ScAu4Al (F-43m, cubic) by SCAN → density of states within about 0.2 eV of the Fermi energy 0.253 states/eV per atom
NbFe2In (Fm-3m, cubic), (110) biaxial strain, ε = -1% by revTPSS → density of states within about 0.2 eV of the Fermi energy 0.226 states/eV per atom, mean carrier speed at the Fermi energy 1.448 10⁵ m/s, energy relative to the unstrained structure 4.103 meV atom⁻¹, average in-plane stress (tensile positive) -4.382 GPa
La2Ag2SbP (P-6m2, hexagonal) by HISS → density of states within about 0.2 eV of the Fermi energy 0.730 states/eV per atom
Hf4InC2Se (P-6m2) by TASK → density of states within about 0.2 eV of the Fermi energy 0.155 states/eV per atom